Computed values

Compound; Case; Method; Remark; Result
5-layer stack of WSe2 in AbA BcB CaC BcB CaC stacking; bottom-up stacking notation, uppercase anions; optB86b-vdW; not checked against measurements; "vertical distance between the adjacent surface atomic planes of layers 1 and 2, counted from the bottom 3.196 Å; vertical distance between the adjacent surface atomic planes of layers 2 and 3, counted from the bottom 3.196 Å; vertical distance between the adjacent surface atomic planes of layers 3 and 4, counted from the bottom 3.198 Å; vertical distance between the adjacent surface atomic planes of layers 4 and 5, counted from the bottom 3.199 Å"
a stack of MoSe2, WSe2 and WSe2 (bottom to top) in AbA BcB CbC stacking; sites lettered from the bottom, anions in capitals, strained to a common lattice; optB86b-vdW; not checked against measurements; "vertical distance between the adjacent surface atomic planes of layers 1 and 2, counted from the bottom 3.185 Å; vertical distance between the adjacent surface atomic planes of layers 2 and 3, counted from the bottom 3.187 Å"
a 4-layer stack of BN in Ab Bc Cb Ac stacking; sites lettered from the bottom, anions in capitals; rev-vdW-DF2; not checked against measurements; "vertical distance between the adjacent surface atomic planes of layers 1 and 2, counted from the bottom 3.274 Å; vertical distance between the adjacent surface atomic planes of layers 2 and 3, counted from the bottom 3.280 Å; vertical distance between the adjacent surface atomic planes of layers 3 and 4, counted from the bottom 3.274 Å"
5-layer stack of MoS2 in AbA CaC AbA BaB AbA stacking; bottom-up stacking notation, uppercase anions; DFT-LDA; not checked against measurements; "vertical distance between the adjacent surface atomic planes of layers 1 and 2, counted from the bottom 2.896 Å; vertical distance between the adjacent surface atomic planes of layers 2 and 3, counted from the bottom 2.898 Å; vertical distance between the adjacent surface atomic planes of layers 3 and 4, counted from the bottom 2.928 Å; vertical distance between the adjacent surface atomic planes of layers 4 and 5, counted from the bottom 2.926 Å"
5-layer stack of WS2 in AbA CaC BcB AbA BaB stacking; bottom-up stacking notation, uppercase anions; optB86b-vdW; not checked against measurements; "vertical distance between the adjacent surface atomic planes of layers 1 and 2, counted from the bottom 3.067 Å; vertical distance between the adjacent surface atomic planes of layers 2 and 3, counted from the bottom 3.065 Å; vertical distance between the adjacent surface atomic planes of layers 3 and 4, counted from the bottom 3.066 Å; vertical distance between the adjacent surface atomic planes of layers 4 and 5, counted from the bottom 3.075 Å"
MoS2/WS2/MoS2 trilayer with AbA BcB CaC stacking (bottom to top); stacking sequence read from the bottom up, capital letters denote anions, lattice-matched by strain; r²SCAN+rVV10; not checked against measurements; "vertical distance between the adjacent surface atomic planes of layers 1 and 2, counted from the bottom 3.119 Å; vertical distance between the adjacent surface atomic planes of layers 2 and 3, counted from the bottom 3.113 Å"
4-layer MoSe2 slab with an AbA-CaC-AcA-CbC stacking sequence; bottom-up stacking notation, uppercase anions; rev-vdW-DF2; not checked against measurements; "vertical distance between the adjacent surface atomic planes of layers 1 and 2, counted from the bottom 3.156 Å; vertical distance between the adjacent surface atomic planes of layers 2 and 3, counted from the bottom 3.166 Å; vertical distance between the adjacent surface atomic planes of layers 3 and 4, counted from the bottom 3.156 Å"
3-layer stack of H-MoTe2 in AbA CaC AcA stacking; bottom-up stacking notation, uppercase anions; optB86b-vdW; not checked against measurements; "vertical distance between the adjacent surface atomic planes of layers 1 and 2, counted from the bottom 3.450 Å; vertical distance between the adjacent surface atomic planes of layers 2 and 3, counted from the bottom 3.406 Å"
a 3-layer stack of WSi2N4 in AbBcBbA BcCaCcB AbBcBbA stacking; sites lettered from the bottom, anions in capitals; rev-vdW-DF2; not checked against measurements; "vertical distance between the adjacent surface atomic planes of layers 1 and 2, counted from the bottom 2.997 Å; vertical distance between the adjacent surface atomic planes of layers 2 and 3, counted from the bottom 2.997 Å"
5-layer stack of GaS in AbbA CaaC AbbA CaaC AbbA stacking; bottom-up stacking notation, uppercase anions; r²SCAN+rVV10; -; "vertical distance between the adjacent surface atomic planes of layers 1 and 2, counted from the bottom 3.190 Å; vertical distance between the adjacent surface atomic planes of layers 2 and 3, counted from the bottom 3.180 Å; vertical distance between the adjacent surface atomic planes of layers 3 and 4, counted from the bottom 3.180 Å; vertical distance between the adjacent surface atomic planes of layers 4 and 5, counted from the bottom 3.190 Å"
stack of α-In2Se3-type Ga2Se3 (fourfold side down), α-In2Se3-type Ga2Se3 (fourfold side up) and α-In2Se3-type Ga2Se3 (fourfold side up) (bottom to top) in AbBcA BaCcB CbAaC stacking; bottom-up stacking notation, uppercase anions; DFT-LDA; "not checked against measurements; rough, as the gap is nearly or fully closed"; "vertical distance between the adjacent surface atomic planes of layers 1 and 2, counted from the bottom 2.970 Å; vertical distance between the adjacent surface atomic planes of layers 2 and 3, counted from the bottom 3.086 Å"